Calculated properties

At the r²SCAN+rVV10 level, TiCp2Me2 adsorbed on α-cristobalite SiO2(101) with 4.9 single silanols per nm² (molecular adsorption, coverage 0.61 nm⁻²) shows a shortest non-bonded adsorbate C to surface H distance of 2.44 Å, a largest change in Ti–C bond distance upon adsorption of 0.042 Å and a largest change in C-C bond length on adsorption of 0.011 Å.